DFT results

r²SCAN+rVV10//rev-vdW-DF2 predicts that cupric bromide (CuBr2) in C2/m, no. 12 (remark: not checked against measurements; has imaginary modes; open d shells are described poorly without a U) has a formation energy (from solid Cu and Br₂ gas) of -0.62 eV per atom. RPBE//rev-vdW-DF2 predicts that CdI2-type cobalt dioxide (remark: not checked against measurements; has imaginary modes; open d shells are described poorly without a U) has a formation energy of -0.68 eV per atom.